First-principles data

Calculations on the (100) surface of Hf2NiZnN (P4/nmm) (8.5 Å film) with GGA-PBEsol yield a computed band gap Eg of 0.00 eV.
Calculations on L21 NbCo2Al with HSE06 (remark: doubtful: the average over energy may be far from the value at the Fermi level itself, and can even change the other way) yield a spin polarization near the Fermi level of -1.89 %.